Simulation summary

- Hf5ZrRu6 (Cmmm), neutral hafnium vacancy (VHf) (site 1 of 3), 36-atom simulation cell, with respect to the elemental phases: HSE06 hybrid DFT (remark: doubtful: it includes the strain energy of another functional's geometry) defect formation energy 4.55 eV
- Hf2Ti2SSe7 (P3m1), neutral S-on-Se antisite (site 5 of 7), 36-atom cell: optB88-vdW density of states within about 0.4 eV of the Fermi level 0.278 states/eV per atom